DFT results

| Formula | Space group | Case | Method | Remark | Result |
|---|---|---|---|---|---|
| NaBa$_{2}$N | R3m | - | the RPA on formation and cohesion (on r²SCAN's orbitals) | - | RPA cohesive energy 2.70 eV per atom; RPA-calculated E$_{form}$ -0.36 eV per atom |
| half-Heusler ZrCoSb | - | - | the relaxation of a second structure type (r²SCAN) | - | DFT bandgap change ΔE$_{g}$ on going to the PbFCl-type phase -1.22 eV; volume change on transformation to the PbFCl-type structure -1.5 % |
| MnFeB$_{3}$ | Cmcm | u: 7.0 | r²SCAN+Gutzwiller with U = 7 eV | - | DFT+Gutzwiller mass renormalization 1.22; r.m.s. on-site magnetic moment per Cartesian component at the largest-moment site (Gutzwiller method) 1.812 Bohr magnetons |
| YAlTe$_{3}$ | Cmc2$_{1}$ | - | r²SCAN+rVV10 | - | B$_{0}$ 26 GPa |
| ordered Hf$_{0.5}$Zr$_{0.5}$Se$_{0.5}$S$_{2.5}$ | Pm | - | HSE06 hybrid DFT | - | calculated band gap 1.81 eV |
| CaLaFeMoO$_{6}$ | Pc | - | r²SCAN+U | - | shear modulus μ 76 GPa; elastic modulus 201 GPa |
| LaRuSi | P4/nmm | - | r2SCAN meta-GGA | - | calculated band gap 0.00 eV |
| barium sulfate(001) slab | I4$_{1}$/amd | - | r2SCAN meta-GGA | - | surface energy σ 0.41 J/m2 |
| double perovskite Ba$_{2}$ZnMoO$_{6}$ | - | - | AFQMC on cohesion (with the RPA's size correction) | - | atomisation energy per atom calculated with AFQMC 5.39 eV per atom; proportion of the cohesion energy arising from correlation effects 48 % |
| ordered Mg$_{0.5}$Cd$_{0.25}$Zn$_{0.25}$S | Pmn2$_{1}$ | - | r²SCAN+rVV10 | - | ρ 3.31 g/cm^3; E$_{hull}$ (compound itself excluded from the hull) 32 meV per atom; cohesive energy 3.63 eV per atom |
| Ba$_{3}$Sn$_{2}$ | P4/mbm | - | r2SCAN meta-GGA | - | calculated band gap 0.00 eV |
| FeTi$_{2}$O$_{2}$(PO$_{4}$)$_{2}$ | P2$_{1}$/c | - | r²SCAN+U | the magnetic order is undecided | magnetic moment per atom 0.27 μB/atom |
| Mg$_{3}$SbN(100) slab | Pm-3m | - | r²SCAN+rVV10 | may be polar | surface energy σ 1.31 J/m2 |
| SrWN3 | P1 | - | HSE06 hybrid DFT | - | calculated lowest direct bandgap 2.22 eV |
| ZrFe$_{3}$Ge$_{2}$ | P6/mmm | - | r2SCAN meta-GGA | - | magnetic moment per atom 0.00 μB/atom |
| MnV$_{2}$O$_{5}$ | Cmcm | - | r²SCAN+U | - | ρ 3.73 g/cm^3; E$_{hull}$ (compound itself excluded from the hull) 15 meV per atom |